| Formula | Symmetry | Theory | Mixing enthalpy with respect to Pmn21 GaAlN2 and Pmn21 InAlN2 [meV per atom] |
|---|---|---|---|
| Al2GaInN4 | Pm, #6 | LAK | 23.86 |